Simulation summary

We ran DD-RSH-CAM on a silicon substitutional on fluorine (SiF) in alpha-AlF<sub>3</sub> (R-3c) and found that its d<sub>NN</sub>(Si–Al) at q = 0 is 2.33 Å, its off-centre displacement of the Si atom at charge 0 is 0.97 Å, its d<sub>NN</sub>(Si–Al) at q = -1 is 2.32 Å, its off-centre displacement of the Si atom at charge -1 is 1.21 Å, its d<sub>NN</sub>(Si–Al) at q = -2 is 2.28 Å and its off-centre displacement of the Si atom at charge -2 is 1.17 Å.
When Te(CF<sub>3</sub>)Cl⁺ → CF<sub>3</sub>⁺ + TeCl (gas phase) is calculated with ωB97M-V//ωB97X-D3(BJ) (remark: not checked against measurements), the D(0 K) is 1.92 eV.
When the reaction SiH2Cl2(g) → SiH2Cl* + Cl* (dissociative adsorption; SiH2Cl goes to the C atom and Cl to the Si atom) at the two atoms of one dimer (bare Si and bare C) on H/Si(001)-(2×1), H-covered everywhere but the reaction site (in-plane supercell area 2.36 nm²) is calculated with ωB97M-V//r²SCAN+rVV10 with a CCSD(T) cluster correction (remark: r2SCAN+rVV10 missed its lab check on barriers), the activation energy from the adsorbed state is 0.19 eV, the E<sub>TS</sub> relative to separated reactants is -0.29 eV, the reverse barrier height E<sub>b</sub>,rev is 2.10 eV and the overall barrier height, largest energy difference between any state and a later, higher one is 0.19 eV.
We ran rev-vdW-DF2 on the reaction CHCHCHC* → CHCHCH* + C* on Si-terminated tetragonal WSi2(112) (remark: the surface itself rearranges; the barrier may be too low, as DFT didn't follow the whole path; a much lower path may exist) and found that its stretched C–C distance of the dissociating bond in the transition state is 2.34 Å, its TS imaginary mode frequency with a frozen slab (absolute value) is 122 cm^-1, its net Bader charge on the adsorbate in the activated complex is -3.15 e and its ΔE<sub>ZPE</sub>‡ for the forward reaction is -0.07 eV.
We ran DLPNO-CCSD(T)/CBS//B3LYP-D4 plus ωB97M-V/SMD solvation with no outer waters on the reaction [Zr(OH)<sub>4</sub>(H<sub>2</sub>O)<sub>2</sub>] + NH<sub>3</sub> ⇌ [Zr(NH<sub>3</sub>)(OH)<sub>4</sub>(H<sub>2</sub>O)] + H<sub>2</sub>O in aqueous solution (remark: not checked against measurements, and ωB97M-V/SMD's mean absolute error on binding constants is 8.1 log units) and found that its log10 equilibrium constant (25 °C) is 2.5.
When a strontium substitutional on hafnium (SrHf) in ordered Hf<sub>0.5</sub>Zr<sub>0.5</sub>O<sub>2</sub> (Pc) (ordered alloy, lowest-energy configuration for each charge state) is calculated with DD-r²SCAN (remark: not checked against measurements), the (0/2-) thermodynamic transition level above the valence band edge is 1.47 eV, the pressure coefficient of the (0/-2) transition level relative to the valence band maximum is 2 meV/GPa and the pressure derivative of the (0/-2) level depth below the conduction-band minimum is 12 meV/GPa.
When wurtzite ZnO co-doped with Na (4.17% of cation sites) and Ga (4.17% of cation sites) (fully relaxed, single Zn<sub>44</sub>Na<sub>2</sub>Ga<sub>2</sub>O<sub>48</sub> SQS) is calculated with GGA-PBEsol (remark: not checked against measurements), the a is 3.240 Å and the lattice parameter c is 5.223 Å.
We ran B2GP-PLYP-D3(BJ)//ωB97X-D3(BJ) on the gas-phase dissociative electron attachment e⁻ + SiF3(OH) → SiF2(OH)⁻ + F (remark: not checked against measurements) and found that its thermochemical onset at 0 K is 5.02 eV.
When the reaction Si-H* + BCl3 → Si-BCl2* + HCl (ligand exchange on a hydrogen-ended surface) on Si(100)-(2×1), with one H on each dimer atom (1.18 nm² cell) is calculated with ωB97M-V//r²SCAN+rVV10 with a CCSD(T) cluster correction (remark: not checked against measurements), the adsorption energy before reaction (negative if bound) is -0.32 eV, the E(separated products) − E(separated reactants) is 0.49 eV, the reaction energy to the adsorbed product state, referenced to the separated reactants, before desorption is 0.31 eV and the desorption energy of the gas-phase product is 0.18 eV.
When gaseous PH2I⁻ (doublet, anion of: iodophosphine) is calculated with ωB97X-D3(BJ), the energy of zero-point vibrations is 0.425 eV.
When the cleavage of the Si–Si bond in the Si cluster model SiF<sub>3</sub>-SiH<sub>3</sub> by aqueous OH⁻ (associative attack at 1 molar etchant, with 3 more water molecules included explicitly) is calculated with r²SCAN-D4/SMD//B3LYP-D4 (remark: this method missed its lab check; the change with temperature is unreliable), the per-bond log10 TST rate (rate in s⁻¹) for 1 M etchant at T = 80 °C is 2.7.
We ran GGA-PBEsol on rutile-structured TiO<sub>2</sub> with Sr-for-Ti and F-for-O substitutions (1 and 2, respectively, per 16-f.u. supercell) (minimum-energy configuration among those tried, relaxed to σ = 0, SG P1, ideal rutile axes a ≤ b, one domain, 0 K, constant strain) (remark: the same calculation in r2SCAN+rVV10 missed its lab check; the rutile cell can't hold a distortion that may lower it; the cell is polar, so this may be a frozen ferroelectric's response; undoped rutile TiO2 comes out much too soft) and found that its average static dielectric constant is 162, its static k-value in the a direction is 121, its static dielectric constant along b is 103 and its ε<sub>c</sub>(0) is 263.
We ran r²SCAN+rVV10 on Al+P co-substituted HfO<sub>2</sub> with the tetragonal P42/nmc structure (cation-site fractions: 6.25% Al, 6.25% P) (fully relaxed, single Hf<sub>28</sub>Al<sub>2</sub>P<sub>2</sub>O<sub>64</sub> SQS) (remark: not checked against measurements; the tetragonal cell is distorted, and is tetragonal only on average) and found that its shortest axis of the pseudocubic unit cell is 5.014 Å, its intermediate edge length of the pseudocubic cell is 5.046 Å and its maximum pseudocubic lattice parameter is 5.180 Å.
We ran RPBE on rescaled r²SCAN geometries on a free-standing 1.13 nm thick (110) film of CoSi2 (Fm-3m) (6 atomic layers, with 5 F atoms/nm² adsorbed in an ordered layer on the top face, 300 K, current along [1-10]) (remark: not checked against measurements) and found that its ballistic electrical conductance per unit width with a rigid -0.2 eV shift of the Fermi level is 8.52 G₀/nm, its ballistic electrical conductance per unit width with a rigid -0.1 eV shift of the Fermi level is 8.02 G₀/nm, its ballistic electrical conductance per unit width with a rigid +0.1 eV shift of the Fermi level is 8.56 G₀/nm and its ballistic electrical conductance per unit width with a rigid +0.2 eV shift of the Fermi level is 8.28 G₀/nm.
When a Zn atom (bonded to 4 O at 1.94 to 2.08 Å) in amorphous In-Ga-Zn oxide (In:Ga:Zn = 4:1:1) (defect-free, quenched sample 3) is calculated with r²SCAN with semicore states (remark: such values missed their lab check; a learned potential made the glass), the C_Q (e²qQ/h) of ⁶⁷Zn is 14.8 MHz.
We ran r²SCAN on a Zn atom (bonded to 4 O; 3.53 Å from the defect) at an O vacancy (charge 0; the missing O was bonded to 2 In and 1 Ga; nearest metals Ga at 1.5 Å, In at 1.8 Å, In at 2.5 Å, Ga at 3.4 Å and Zn at 3.5 Å) in amorphous phase of In-Ga-Zn-O with 3:1:2 cation stoichiometry (remark: not checked against measurements; a learned potential made the glass; with the core hole its sign may differ) and found that its initial-state Zn 1s core-level shift (CLS) from the mean Zn binding energy in the defect-free film is -0.32 eV and its ΔE<sub>B</sub>(Zn 1s, initial state) with respect to the same site in the defect-free cell is 0.01 eV.